formula & symmetry & case & method & remark & result \\
\hline
ZrTaRu & I4mm, tetragonal & (110) surface plane, 11.3-Å-thick slab & r2SCAN & - & work function 4.06 eV \\
Ba$_{2}$CaRuO$_{6}$ & Fm-3m, cubic & - & r2SCAN & not the ground state & energy of formation -2.43 eV per atom \\